Calculated properties

HgCdTe<sub>2</sub> (R3m, rhombohedral), (10-14) slab by r²SCAN+rVV10 -> surface energy σ 0.34 J m-2
NdMg<sub>4</sub>Ga<sub>2</sub> (Cmmm, orthorhombic), (131) slab by r2SCAN meta-GGA -> surface energy σ 0.89 J m-2
MgHfN2 (I41/amd), (001) surface by r2SCAN meta-GGA -> surface energy σ 1.40 J m-2
β-GaSe, (0001) slab by r²SCAN+rVV10 -> surface energy σ 0.13 J m-2
YMoO<sub>3</sub> (Pnma, orthorhombic), (010) slab by r²SCAN+U (remark: may be polar) -> surface energy σ 1.90 J m-2
Sc<sub>3</sub>Ni<sub>2</sub>In<sub>3</sub> (P-62m, hexagonal), (21-31) slab, spin polarization neglected by r2SCAN meta-GGA -> surface energy σ 1.36 J m-2
Bi<sub>4</sub>O<sub>7</sub> (P-1, triclinic), (-112) slab by r2SCAN meta-GGA (remark: perhaps lowered by a distortion) -> surface energy σ 0.65 J m-2
HoGeSi (Cmcm, orthorhombic), (151) slab by r2SCAN meta-GGA -> surface energy σ 0.96 J m-2
Y<sub>9</sub>U<sub>5</sub>O<sub>28</sub> (P-1, triclinic), (201) slab by r2SCAN meta-GGA -> surface energy σ 0.89 J m-2
Sr<sub>2</sub>MgGe<sub>2</sub>O<sub>7</sub> melilite, (102) slab by r²SCAN+rVV10 -> surface energy σ 1.22 J m-2
Sc3MoN4 (P2/c), (10-1) surface by r2SCAN meta-GGA -> surface energy σ 1.40 J m-2
Ca<sub>3</sub>Ni<sub>4</sub>Si<sub>4</sub> (Immm, orthorhombic), (101) slab, spin polarization neglected by DFT (PBEsol) -> surface energy σ 1.24 J m-2
(01-15) BaTh3As4 surface (R-3m) by r²SCAN+rVV10 -> surface energy σ 1.06 J m-2
Ag<sub>2</sub>GeS<sub>3</sub> (Cc, monoclinic), (101) slab by r2SCAN meta-GGA -> surface energy σ 0.35 J m-2
Cu<sub>2</sub>ScSe<sub>3</sub> (C2/m, monoclinic), (100) slab by r2SCAN meta-GGA -> surface energy σ 0.34 J m-2
delafossite CuRhO<sub>2</sub> (R-3m, rhombohedral), (01-12) slab by r²SCAN+U -> surface energy σ 1.18 J m-2
SrPd<sub>2</sub>Bi<sub>2</sub> (P2<sub>1</sub>/m, monoclinic), (100) slab by r²SCAN+rVV10 -> surface energy σ 0.76 J m-2
Cd(OH)Cl (P6<sub>3</sub>mc, hexagonal), (10-10) slab by r²SCAN+rVV10 -> surface energy σ 0.51 J m-2
Zn<sub>3</sub>Al<sub>2</sub> (R-3m, rhombohedral), (01-18) slab by r2SCAN meta-GGA -> surface energy σ 0.79 J m-2
ScNbSi (P4/nmm, tetragonal), (001) slab by r2SCAN meta-GGA -> surface energy σ 1.17 J m-2
TaVB<sub>4</sub> (P6/mmm, hexagonal), (10-13) slab by r2SCAN meta-GGA -> surface energy σ 2.34 J m-2
Ba<sub>4</sub>P<sub>2</sub>O (Cmce, orthorhombic), (001) slab by r²SCAN+rVV10 -> surface energy σ 0.62 J m-2
ZrTe (P-6m2), (10-11) surface by r²SCAN+rVV10 -> surface energy σ 1.33 J m-2
RbV<sub>3</sub>O<sub>8</sub> (P2<sub>1</sub>/m, monoclinic), (011) slab by r2SCAN meta-GGA -> surface energy σ 0.32 J m-2